First-principles data

one-shot HSE06 on r2SCAN+rVV10 orbitals and geometries run on T-phase (P42/nmc) HfO₂ (101) film with 5 layers of metal ions and vacuum on both sides, indexing cell 3.6 Å × 3.6 Å × 5.2 Å, H₂O uptake of 5 per 45 Å² per side (remark: not checked against measurements; it may have no barrier to the lower form; only metastable) finished: energy with respect to the bulk monoclinic (P21/c) phase and isolated H₂O at 0 K = 49.8 meV per cation